Calculated properties

[LAK on r2SCAN geometries] non-crystalline In–Ga–Zn oxide with [In]:[Ga]:[Zn] = 5:1:6, Zn atom (bonded to 5 O; 3.77 Å from the defect) at an O vacancy (charge 0; the missing O was bonded to 2 In and 1 Ga; nearest metals Ga at 1.5 Å, In at 1.8 Å, Zn at 3.2 Å, In at 3.3 Å and Zn at 3.4 Å) (remark: such values missed their lab check; a learned potential made the glass; includes a lasting rearrangement of the glass): ⁶⁷Zn quadrupole coupling C_Q (eQV_zz/h) = 11.6 MHz
[r2SCAN + T-matrix and Boltzmann transport] AlN, P substituting for Al, charge +2, no free-carrier scattering, 1e20 defects/cm³, averaged over directions (remark: this method missed its lab check on dopants that give free carriers): lattice thermal conductivity κL at 300 K in the mass-only approximation for defect scattering = 339 W/(m K)
[ωB97M-V//ωB97X-D3(BJ)] gas-phase dissociation EtNH2⁺ → NHEt + H⁺, parent molecule: ethylamine (remark: not checked against measurements): energy of dissociation at 0 K = 8.91 eV
[r2SCAN with HSE06 band edges] baddeleyite-type HfO2, Fe in an interstitial position (remark: a lower state may be missing; less sure for a partly filled d or f shell; a charge may not be stable; the host's gap may be too narrow): ε(2-/-) − Ev = 5.40 eV, Ec − ε(2-/-) = 0.28 eV
[optB88-vdW//PBE0-D3(BJ)] gas-phase reaction CH3CHCO → CH3CH + CO (remark: not checked against measurements): reaction enthalpy at 298 K = 328.9 kJ/mol
[CCSD(T)//ωB97X-D3(BJ)] the gas-phase ligand exchange WOF4 + Zn(C2H5)2 → WO(C2H5)F3 + Zn(C2H5)F (remark: not checked against measurements): enthalpy of reaction at 298 K = 13.0 kJ/mol
[ωB97X-D3(BJ)] the gas-phase reaction MoF6 + Si(NH2)(OSiH3)3 → Mo(NHSi(OSiH3)3)F5 + HF, second reactant: a molecular model of an amino group on oxide; surface modeled: silicon oxynitride: r(Mo–F) of the reacting bond in the first reactant = 1.82 angstrom, MBO of the reacting Mo–F bond in reactant 1 = 0.97, Hirshfeld atomic charge on molybdenum in reactant 1 = 1.15 e, H–N bond length (reacting bond, second reactant) = 1.01 angstrom, Mayer bond index for the H-N bond that reacts in the second reactant = 0.93
[r2SCAN-D4//ωB97X-D3(BJ)] dissociative attachment process e + GeCl(NH2)2 → Cl⁻ + Ge(NH2)2 in the gas phase (remark: not checked against measurements): 0 K thermochemical threshold energy = -1.35 eV
[RPBE//rev-vdW-DF2] surface reaction Ru(CH3CH(CH2)CH3)F4(ads) → Ru(CH3C(CH2)CH3)F4(ads) + H(ads) on Al-terminated RuAl(100) (remark: this method puts whole depositions too far uphill): reaction energy with each species adsorbed separately = -0.05 eV
[RPBE//rev-vdW-DF2] cyclo[C(CHCH3)CHCHCHCH]_ads → cyclo[C(CHCH2)CHCHCHCH]_ads + H_ads at the rhodium (111) surface (remark: not checked against measurements): reaction energy with each species adsorbed separately = 0.04 eV
[r2SCAN-D4//ωB97X-D3(BJ)] gaseous mmp, name: 1-methoxy-2-methyl-2-propoxyl radical (remark: this method's mean absolute error is over its lab check's limit): EA_ad = 1.78 eV
[a mean-field microkinetic model on RPBE//rev-vdW-DF2 (worse than guessing on published processes)] thermal ALD of Ru on Ru(10-15) using sequential pulses of Ru(TMM)(CO)3, O2 and H2, doses: 10 Pa for 2 s then 100 Pa for 10 s then 100 Pa for 10 s, with 5 s purges, tmm: trimethylenemethane (remark: this model missed its lab check; every site acts as a step edge in the model; the precursor already loosens a ligand as it lands; the model has no sink for the precursor's carbon, so any that stays limits growth; etching; that may be false, as this functional puts deposition too far uphill; the outcome rests on a by-product's vapour pressure, which is very unsure; etching may be this functional's error): net growth per cycle of ruthenium at a deposition temperature of 400 °C = -22000 atoms/nm²
[r²SCAN] Si-site B complexed with H in the vicinity of the Si(001)–SiO2 interface, 3.7 Å into the Si from interface 1 (remark: one site in one model; shallow levels aren't counted): single stable charge state over the full range of EF in the Si gap = 0.00 e
[CCSD(T)//ωB97X-D3(BJ)] gas-phase dissociative ionization e⁻ + P(OEt)2 → P(OEt) + OEt⁺ (rearranged) + 2 e⁻ (remark: not checked against measurements): 0 K thermochemical threshold energy = 9.91 eV
[r²SCAN] substitutional N on the O site in amorphous Ga-Zn-O (Ga:Zn = 1:2), charge -1, as a nitride ion, with N bonded to Zn at 1.86 Å, Ga at 1.91 Å, Zn at 2.02 Å, Zn at 2.08 Å (remark: a learned potential made the glass): harmonic frequency of the defect's highest localized mode with the host clamped = 699 1/cm, QTAIM charge of that N atom = -1.53 e
[r2SCAN+rVV10] threefold-coordinated Si atom bonded to two Si and one O near the interface in HfO2 on Si(001) with a nitrided SiO2 interlayer, 0.4 Å into the Si from interface 1, the upper (001) face of Si against SiO2, total charge 0, reaction: Si• + H2 → Si-H + H (remark: one path at one site in one model; the released atom ends up bonded, not free; the same calculation in HSE06 missed its lab check): ΔEIS vs. DB⁰ + H2(g) = -0.04 eV, apparent reaction barrier measured from the isolated neutral dangling bond and gaseous H2 = 0.79 eV, ΔE_rxn (separated reactants → separated products) = 1.00 eV
[r²SCAN] MgO, Co substituting for Mg, neutral, 3 unpaired electrons: off-center displacement of Co = 0.00 angstrom
[rev-vdW-DF2//r2SCAN+rVV10] CH4 on 1 ML Cl-capped Si(111) (one Cl atop each top Si), coverage 0.87 per nm², intact (remark: not checked against measurements): electronic adsorption energy ΔE_ads, exothermic negative = -0.10 eV
[B2GP-PLYP-D3(BJ)//ωB97X-D3(BJ)] gas-phase dissociation ZnPh → Zn + Ph (remark: not checked against measurements): bond dissociation energy at 0 K = 1.12 eV
[r²SCAN] non-crystalline In–Ga–Zn oxide with [In]:[Ga]:[Zn] = 1:2:1, Ga atom (neighbours O at 1.84, 1.89, 1.94, 2.04 and 2.04 Å; nearest metal Zn at 2.83 Å; 4.02 Å from the defect) at an O vacancy holding one H (charge 0; as H on metal; the missing O was bonded to 2 Ga and 1 Zn; nearest metals Ga at 1.6 Å, Zn at 2.1 Å, Ga at 2.3 Å, Ga at 3.1 Å and Zn at 3.1 Å) (remark: not checked against measurements; a learned potential made the glass; this method's Ga and In couplings were 30 to 70% too small in two measured radicals; the isotropic part lacks core polarization; this form is never the stable one in HSE06): ⁶⁹Ga isotropic hyperfine coupling constant = 27.1 MHz, smallest-magnitude ⁶⁹Ga A-tensor principal value = 24.9 MHz, principal value of A(⁶⁹Ga) with the second-largest magnitude = 25.5 MHz, largest-magnitude ⁶⁹Ga A-tensor principal component = 31.0 MHz
[r²SCAN] substitutional Cl at the O site in amorphous InGaZnO4, charge -1, as a chloride ion, with two electrons trapped near it, with Cl bonded to Ga at 2.41 Å, Ga at 2.43 Å, In at 2.61 Å (remark: a learned potential made the glass): harmonic frequency of the defect's highest localized mode with the host clamped = 256 1/cm, QTAIM charge of that Cl atom = -0.65 e
[HISS] N_O defect in a-In-Ga-Zn-O with a cation ratio of In:Ga:Zn = 1:1:4, at an O site originally bonded to Ga at 1.82 Å, Zn at 1.90 Å, Zn at 1.94 Å, Fermi level at the conduction band minimum, against ½N2 and ½O2 (remark: a learned potential made the glass; not checked against measurements, and a related check on crystals missed; a single hole may be bound too weakly; one site in one model): formation energy of the defect in the 0 charge state = 4.56 eV
[r2SCAN + SOC] B11 CuTi (remark: not checked against measurements): Sharvin conductance per unit area through the (001) plane = 0.506 ×10¹⁵ S/m², Sharvin conductance per unit area through the (100) plane = 0.730 ×10¹⁵ S/m², Sharvin conductance per unit area through the (110) plane = 0.701 ×10¹⁵ S/m², Sharvin conductance per unit area through the (101) plane = 0.704 ×10¹⁵ S/m², Sharvin conductance per unit area through the (111) plane = 0.688 ×10¹⁵ S/m², mean ballistic G/A, averaged over all planes = 0.666 ×10¹⁵ S/m²
[DFT-LDA] BaTiO3 with the perovskite structure, (001) film at +2% biaxial strain, space group Amm2, pseudocubic axes a ≤ b (remark: not checked against measurements): a = 4.027 angstrom, cell length b = 4.027 angstrom, lattice parameter c = 3.882 angstrom, volume per f.u. = 62.95 Å³, average M–X–M angle between connected octahedra = 172.0 deg